Calculated properties

HISS run on monoclinic HfO2 (space group P21/c), Nb on Hf's site next to interstitial H, net spin 1 μB at charge +1 and 0 μB at charge 0, in a metastable form at charge +1 (remark: a lower electronic state was found; one vibration describes it poorly; such barriers missed their lab check, and real ones can be far lower) finished: classical capture barrier from the configuration-coordinate curves (electron capture at charge +1) = 0.00 eV, Marcus capture barrier (electron capture at charge +1) = 0.03 eV
DFT-r2SCAN run on α-Al₂O₃ (space group R3̄c), Zn substituting for Al (Zn_Al), total magnetization (μB): 1 for q = 0, 0 for q = -1 (remark: from an extrapolated curve; such barriers missed their lab check, and real ones can be far lower) finished: classical capture barrier from the configuration-coordinate curves (hole capture at charge -1) = 0.00 eV, Marcus capture barrier (hole capture at charge -1) = 0.00 eV